Calculated properties

## pseudomorphic Rh film on Os(0001), 3 monolayers
r2SCAN+rVV10 results
work function, φ: 5.15 eV
minimum first-layer–substrate Os distance: 2.67 Å
Bader charge q per atom, first atomic layer: -0.04 e
surface-layer spin moment per atom, magnitude, from Hirshfeld analysis: 0.59 μ_B
top-layer d-band center, ε$_d$ − E$_F$: -1.84 eV

## N1 Ti2 in P4$_2$/mnm, platinum replacing titanium, rich limits set by the pure elements or spontaneous vacancies, ignoring other compounds
optB86b-vdW on r2SCAN geometries results
remark: not checked against measurements
defect formation energy of dissolved Pt, Ti-rich chemical potentials, bulk Pt reference: 2.75 eV
defect formation energy of dissolved Pt, N-rich chemical potentials, bulk Pt reference: 0.58 eV

## Ti in P6$_3$/mmc, vacancy-trapped hydrogen, vacancies in equilibrium, under 1 bar of H2, if no compound forms
PBEsol on rescaled r2SCAN geometries results
remark: not checked against measurements
log₁₀ c$_{eq}$ (dissolved H atoms per host atom, T = 100 °C): -21.4
log₁₀ c$_{eq}$ (dissolved H atoms per host atom, T = 400 °C): -13.1
log₁₀ c$_{eq}$ (dissolved H atoms per host atom, T = 800 °C): -9.2

## TaF$_2$⁺ formation from gas-phase TaOF$_2$ (e⁻ + TaOF$_2$ → TaF$_2$⁺ + O + 2e⁻)
ωB97M-V//ωB97X-D3(BJ) results
remark: not checked against measurements
thermochemical threshold at 0 K: 15.93 eV

## Nb$_2$SnC MAX phase
r2SCAN + Boltzmann transport with electron-phonon scattering results
remark: this method missed its lab check
a-axis phonon-limited resistivity at 295 K: 14.1 μΩ-cm
electron-phonon resistivity at 295 K along [001]: 30.3 μΩ-cm
phonon-limited electrical resistivity at 295 K from the direction-averaged conductivity: 17.1 μΩ-cm
electron mean free path λ at 295 K, from the ρλ product and the phonon-limited resistivity: 6.62 nm

## AlCpCl2 adsorbed on Al/Ir-terminated IrAl(110)
detailed balance with unit sticking on optB88-vdW//rev-vdW-DF2 results
remark: the same calculation in rev-vdW-DF2 missed its lab check on binding energies
desorption rate constant at 200 °C, log10(k/s⁻¹): -11.3
desorption rate constant at 300 °C, log10(k/s⁻¹): -5.9
desorption rate constant at 400 °C, log10(k/s⁻¹): -2.2

## amorphous SiO2 with one OH group to six Si (modelled as Si36O75H6), reaction Si-OH + HCl → Si-Cl + H2O of one molecule with one Si-OH bond, at one 1.62 Å bond picked as typical, with the attacked Si bonded to 4 O, and the leaving O to 1 H and 1 Si at an angle of 115° to the bond
rev-vdW-DF2 on r2SCAN+rVV10 geometries results
remark: barely checked against measurements; the glass is a bond-switching model; probably about 0.2 eV too low, to judge by coupled cluster on molecules; leaves out any barrier to the bond's final parting
energy of the activated complex relative to the free gas and the bare glass: 0.93 eV
E$_{TS}$ − E(lowest state of the molecule beside the bond): 1.06 eV

## amorphous indium gallium zinc oxide with an atomic ratio of In:Ga:Zn = 2:1:1, O atom (neighbours Ga at 1.89 Å (which has 4 O), In at 2.07 Å (4 O), In at 2.30 Å (6 O); 2.07 Å from the defect) at an O vacancy (charge +2; the missing O was bonded to 4 In; nearest metals In at 2.1 Å, In at 2.2 Å, In at 2.6 Å, In at 2.9 Å and In at 3.5 Å), 1 eV broadening, energy scale calibrated to ZnO's measured peak
LAK with a full core hole on r2SCAN geometries results
remark: such values missed their lab check; a learned potential made the glass
O K-edge absorption threshold (taken at a cross-section of 0.25 Mb): 531.28 eV
O K-edge XAS intensity-weighted average energy (IWAE, 528–548 eV): 537.90 eV
1st peak energy in O K-XANES (of 3 peaks): 533.3 eV
energy of the 2nd of 3 peaks in the O K-edge XANES: 536.7 eV
O K-edge absorption peak energy (3rd of 3 peaks): 538.7 eV

## reaction RuO4* → RuO3* + O* on Al-terminated RuAl(100) precovered with 2.8 CH3 per nm², 1.07 nm² cell
rev-vdW-DF2 results
remark: the barrier may be too high, as the path starts above the reactants' lowest state
TS Ru···O distance (bond cleavage): 2.29 Å
modulus of the imaginary harmonic frequency of the transition structure on a rigid slab: 106 cm⁻¹
net charge on the adsorbate at the saddle point (Bader partitioning): -5.24 e
ΔE$_{ZPE}$‡ for the forward reaction: -0.06 eV

## O vacancy (V_O) in an MIM stack of amorphous ZrO$_2$ with TiN(001) electrodes, 5.2 more O atoms/nm², 1.9 Å from the electrode's outer plane at interface 1, at a site bonded to 1 Ti + 2 Zr, 8.6×10¹³ per cm²
HSE06 results
remark: one site in one model; only metastable here; includes a wider rearrangement of the stack; not checked against measurements
formation energy with E$_F$ at the electrode Fermi level, relative to O$_2$ molecules: 5.50 eV
scavenging energy of this site's O into the electrode onto an inner N site, the displaced N moving towards or into the interface (negative if favorable): 5.33 eV
ΔE(O at this site + existing V_N in electrode → O on the N site), negative if downhill: 1.16 eV
reaction energy for moving this site's oxygen atom to the nearer interface (negative = exothermic): 4.38 eV

## Ta$_{30}$Ti$_{45}$N$_{25}$ in the amorphous state, melt-quenched, atoms at rest
PBEsol + Kubo-Greenwood results
remark: the same calculation in r2SCAN missed its lab check on glasses; one sample is partly crystalline; a learned potential made the glass
ρ$_{res}$: 185 μΩ-cm

## alpha-Al2O3 in R-3c, Ga on Al's site next to interstitial H, charge +1, C1 symmetry, local vibrational mode: the highest of 3, mainly a stretch of O-H
r2SCAN results
mode kinetic energy fraction on the defect H: 0.94
mode kinetic energy fraction on O at 0.99 Å from the defect's H: 0.06
polar angle θ of the displacement relative to c (defect H): 40 degrees

## CClI⁻ formation by electron attachment to gas-phase CClI$_2$ with loss of a neutral iodine atom
CCSD(T)//ωB97X-D3(BJ) results
remark: not checked against measurements
thermochemical threshold at 0 K: -0.24 eV

## baddeleyite-type HfO$_2$, lithium replacing hafnium, net spin 1 μB at charge 0 and 0 μB at charge -1
r2SCAN results
remark: such barriers missed their lab check, and real ones can be far lower
height of the crossing point above the initial-state minimum in the configuration coordinate diagram, electron capture at q = 0: 1.20 eV

## bare monoclinic ZrO2(-111), etch step HF(g) → F (on 1 Zr) + H (on 1 O) (HF splitting its H-F bond, starting over Zr and O), 1.33 nm² cell
r2SCAN+rVV10 results
remark: not checked against measurements
E$_{ads}$ before reaction (negative = bound): -0.44 eV
ΔE from the separated reactants to the product: -2.10 eV

## the aqueous cleavage of the B-O bond of B(OH)2-OPO(OH)2 (a cluster model of borophosphosilicate glass) by water (helped by H3PO4), 3 further explicit waters, etchant at 1 mol/L, associative path
LC-ωPBE-D3(BJ)/SMD//B3LYP-D4 results
remark: this method missed its lab check
effective activation Gibbs energy at 25 °C (maximum rise above the lowest preceding minimum, reactants included): 35.0 kJ/mol
log₁₀(k$_{TST}$/s⁻¹) per bond (25 °C, [etchant] = 1 M): 6.7

## gas-phase reaction CH3C(CH2)CCH → CH2CCCH + CH3
PBE0-D3(BJ) results
reaction enthalpy Δ$_r$H at T = 298 K: 363.7 kJ/mol
reaction entropy at 298 K and 1 bar: 172 J/(mol K)

## MoO$_2$Cl(a) → MoO$_2$(a) + Cl(a) on the Si-terminated (110) face of Mo$_5$Si$_3$
rev-vdW-DF2 results
remark: this method missed its lab check; the saddle is mainly another motion than the bond's breaking
activation barrier relative to the adsorbed reactant: 0.70 eV

## gas-phase dissociative ionization e⁻ + InMeBr2 → InMeBr + Br⁺ + 2 e⁻
B2GP-PLYP-D3(BJ)//ωB97X-D3(BJ) results
remark: not checked against measurements
thermochemical threshold at 0 K: 15.07 eV

## the gas-phase dissociative electron attachment e⁻ + CF3CO → CF3⁻ + CO, parent molecule: trifluoroacetyl radical
r2SCAN-D4//ωB97X-D3(BJ) results
remark: not checked against measurements
thermochemical threshold at 0 K: -1.07 eV

## rutile phase of TiO$_2$, (100) film clamped to the lattice of SnO2, space group Pnn2, the ideal rutile cell's axes
r2SCAN+rVV10 results
remark: this method missed its lab check; the cell is polar, so this may be a frozen ferroelectric's response; r2SCAN+rVV10 missed a lab check of how strain shifts anatase's soft mode; undoped rutile TiO2 comes out much too soft
frequency of the soft mode polarized along a: 176 cm⁻¹
soft-mode frequency along the b axis: 179 cm⁻¹
soft-mode wavenumber along c: 281 cm⁻¹
a-axis soft-mode contribution normalized to the a-axis ionic dielectric constant: 0.56
soft-mode dielectric strength normalised to the sum over all polar phonons (E ∥ b): 0.76
relative weight of the soft mode in the phonon part of the permittivity (E ∥ c): 0.84

## Ga-Zn-O in the amorphous phase (Ga:Zn at. ratio 1:2), O atom (bonded to 1 Ga and 3 Zn; 3.18 Å from the defect) at an O vacancy holding one H (charge -1; as H on metal; the missing O was bonded to 2 Ga and 2 Zn; nearest metals Ga at 1.8 Å, Zn at 2.6 Å, Zn at 2.8 Å, Zn at 3.3 Å and Zn at 3.4 Å)
HSE06 on r2SCAN geometries results
remark: such values missed their lab check; a learned potential made the glass; metals trap two of the electrons, and in HSE06 such forms are almost never as stable as charge +1; includes a lasting rearrangement of the glass
C_Q(¹⁷O): 2.68 MHz

## wurtzite ZnO in P63mc, P on O's site, charge 0, spin 1/2, about C1 symmetry
HSE06 results
integrated spin density summed over all O sites: 0.25 electrons
integrated spin density summed over all P sites: 0.55 electrons
integrated spin density summed over all Zn sites: 0.20 electrons

## monoclinic P21/c HfO$_2$ with 3.12% cation-site Be doping and 1.56% of O sites vacant for charge compensation, clamped to the polar phase's (111) plane at +2% biaxial strain, in its own lowest orientation, one quasi-random Hf31BeO63 cell
r2SCAN+rVV10 results
mean Born effective charge on Be atoms: 2.00 e
mean Born effective charge on Hf atoms: 5.12 e
mean Born effective charge on O atoms: -2.55 e